First-principles data

formula  case  theory  remark  EB(C 1s) (adsorbate-free surface E_vac = 0, calibrated to one experimental line) [eV]
α-cristobalite SiO₂(101) surface with 4.9 single silanol groups per nm²  C atom (in a molecule with no bond to the surface; bonded to 3 H and C; one of 2 alike) of intact adsorbed acetylacetone (enol), coverage 0.61 per nm²  HSE06 ΔSCF on r2SCAN+rVV10 geometries  its lab check passed, but had no case like this  290.91